Simulation summary

Calculations on an In atom (with a share of the trapped electrons; neighbours O at 2.13, 2.23, 2.25 and 2.27 Å; nearest metal Zn at 2.78 Å; 1.54 Å from the defect) at an O vacancy holding one H (charge -1; as H on metal; the missing O was bonded to 2 In and 2 Ga; nearest metals In at 1.5 Å, Zn at 1.7 Å, In at 2.3 Å, Ga at 2.8 Å and Ga at 3.7 Å) in amorphous In-Ga-Zn-O (In:Ga:Zn = 4:2:3) with r²SCAN (remark: such values missed their lab check, which had only other elements; a learned potential made the glass; metals trap two of the electrons, and in HSE06 such forms are almost never as stable as charge +1) yield a C_Q(¹¹⁵In) of 243 MHz and a quadrupolar asymmetry of 0.15.
With r²SCAN, we obtain for an In atom (bonded to 6 O; 3.89 Å from the defect) at an O vacancy holding two H (charge 0; as two H on metals; the missing O was bonded to 3 In; nearest metals In at 1.7 Å, In at 2.3 Å, In at 2.3 Å, In at 3.1 Å and In at 3.6 Å) in amorphous In-Ga-Zn oxide (In:Ga:Zn = 10:1:1) (remark: such values missed their lab check, which had only other elements; a learned potential made the glass) a C_Q(¹¹⁵In) of 202 MHz and a quadrupolar asymmetry of 0.55.
Calculations on an In atom (with a share of the trapped electrons; neighbours O at 2.02, 2.11, 2.12 and 2.19 Å; nearest metal Zn at 2.96 Å; 2.21 Å from the defect) at an O vacancy holding one H (charge -1; as H on metal; the missing O was bonded to 3 In and 1 Ga; nearest metals Ga at 1.6 Å, In at 2.2 Å, In at 2.4 Å, In at 2.5 Å and Ga at 3.4 Å) in amorphous In-Ga-Zn-O (In:Ga:Zn = 2:1:2) with HSE06 on r²SCAN geometries (remark: such values missed their lab check, which had only other elements; a learned potential made the glass; the structure isn't a minimum in HSE06; it may ionize in a larger cell; metals trap two of the electrons, and in HSE06 such forms are almost never as stable as charge +1; the sign means little, as η is near 1) yield a C_Q(¹¹⁵In) of -269 MHz and a quadrupolar asymmetry of 0.92.
With HSE06 on r²SCAN geometries, we obtain for an In atom (with a share of the trapped electrons; neighbours O at 2.04, 2.19, 2.32 and 2.40 Å; nearest metal In at 2.90 Å; 5.04 Å from the defect) at an O vacancy holding one H (charge -1; as H on metal; the missing O was bonded to 3 In; nearest metals In at 2.0 Å, In at 2.2 Å, In at 2.3 Å, Ga at 3.2 Å and Zn at 3.6 Å) in underdense amorphous InGaZnO₄ of density 4.75 g/cm³ (remark: such values missed their lab check, which had only other elements; a learned potential made the glass; it may ionize in a larger cell; metals trap two of the electrons, and in HSE06 such forms are almost never as stable as charge +1) a C_Q(¹¹⁵In) of -407 MHz and a quadrupolar asymmetry of 0.69.